First-principles data

The complex formed by interstitial fluorine and hafnium-site tin (Fᵢ–Sn_Hf) in monoclinic hafnium dioxide (charge -1, atom: Sn with 7 O at 2.01 to 2.43 Å, part of the defect) was studied in r²SCAN ΔSCF (remark: such values missed their lab check, which had only other elements), where its ΔE_B(Sn 3d) relative to Sn_Hf (q = 0) equals -0.29 eV, its initial-state component of the Sn 3d XPS chemical shift, referenced to tin substituting for hafnium in the 0 charge state equals -0.31 eV and its final-state component of the Sn 3d CLS (vs. Sn_Hf with q = 0) equals 0.02 eV.
A vacancy on the oxygen sublattice (V_O) in tetragonal stannous oxide (charge 0, atom: Sn with 3 O at 2.23 to 2.26 Å, 2.2 Å from the defect) was studied in HSE06 ΔSCF on r²SCAN geometries (remark: such values missed their lab check, which had only other elements), where its change in tin 3d binding energy from its perfect-crystal value equals -0.45 eV.
The complex formed by a vacancy on the oxygen sublattice and oxygen-site nitrogen (V_O–N_O) in tetragonal rutile stannic oxide (charge +1, atom: Sn with 1 N at 1.99 Å and 4 O at 1.99 to 2.07 Å, 2.0 Å from the defect) was studied in r²SCAN ΔSCF (remark: such values missed their lab check, which had only other elements), where its change in tin 3d binding energy from its perfect-crystal value equals 0.31 eV, its initial-state component of the tin 3d XPS chemical shift, referenced to the defect-free host equals 0.48 eV and its ΔE_B(Sn 3d) due to final-state effects (vs. the pristine host) equals -0.17 eV.
Within r²SCAN ΔSCF, the complex formed by silicon-site tin and silicon-site phosphorus (Sn_Si–P_Si) in alpha-quartz silicon dioxide (charge +1, atom: Sn with 4 O at 1.90 to 1.98 Å, part of the defect) (remark: such values missed their lab check, which had only other elements) is found to have a ΔE_B(Sn 3d) relative to Sn_Si (q = 0) of 1.24 eV, an initial-state component of the Sn 3d XPS chemical shift, referenced to tin substituting for silicon in the 0 charge state of 1.26 eV and a final-state component of the Sn 3d CLS (vs. Sn_Si with q = 0) of -0.02 eV.
Within HSE06 ΔSCF on r²SCAN geometries, the complex formed by indium-site tin and oxygen-site nitrogen (Sn_In–N_O) in indium gallium zinc oxide [P2/m, no. 10] (Ga and Zn ordered in rows, charge 0, on the O site with 1 Ga at 1.94 Å and 3 In at 2.21 to 2.23 Å and the In site with 6 O at 2.17 to 2.23 Å, atom: Sn with 1 N at 2.09 Å and 5 O at 2.11 to 2.17 Å, part of the defect) (remark: such values missed their lab check, which had only other elements) is found to have a ΔE_B(Sn 3d) relative to Sn_Ga (q = +1) of -1.04 eV.
Within PBEsol ΔSCF on r²SCAN geometries, the complex formed by an oxygen self-interstitial and indium-site tin (Oᵢ–Sn_In) in bixbyite indium sesquioxide (charge -1, on the In site with 6 O at 2.13 to 2.23 Å, atom: Sn with 7 O at 2.06 to 2.30 Å, part of the defect) (remark: such values missed their lab check, which had only other elements) is found to have a ΔE_B(Sn 3d) relative to Sn_In (q = +1) of -0.87 eV.
N on Si's site next to Sn on Si's site in diamond cubic Si [Fd-3m] (charge +1, atom: Sn with 1 N at 2.41 Å and 3 Si at 2.57 Å, part of the defect) was studied in PBEsol ΔSCF on r²SCAN geometries (remark: such values missed their lab check, which had only other elements; one k-point can split like atoms by about 0.3 eV; less sure, as charge may have moved towards the hole), where its ΔE_B(Sn 3d) relative to Sn_Si (q = 0) equals 0.96 eV.
A Sn atom (bonded to 4 O at 2.21 to 2.29 Å; 1.7 Å into the SnO from the interface) in a stack of amorphous Al2O3 on SnO(001) was studied in r²SCAN ΔSCF on HSE06+D3(BJ) geometries (remark: atoms' shifts narrowly missed their lab check; one small model of the interface), where its ΔE_B(Sn 3d) referenced to the average line position inside the SnO equals 0.12 eV.